With DFT (r2SCAN), we obtain for CuBSSe (I2₁2₁2₁) a volume of 15 Å³ per atom.

With DFT (LDA), we obtain for Mo6AlGe (Pm-3) a bulk modulus of 265 GPa.

With PET-OMat-S (machine-learned potential), we obtain for Zr2VIn (P4/mmm) an energy of formation of -0.1 eV per atom.

With DFT (PBEsol), we obtain for CaHOF (R3m) (-0.8% biaxial strain in the (0001) plane) a lowest optical phonon at the zone centre (negative if imaginary) of 235.9 cm⁻¹, a mean electronic relative permittivity of 2.328 and a long-wavelength refractive index (mean over directions) of 1.526.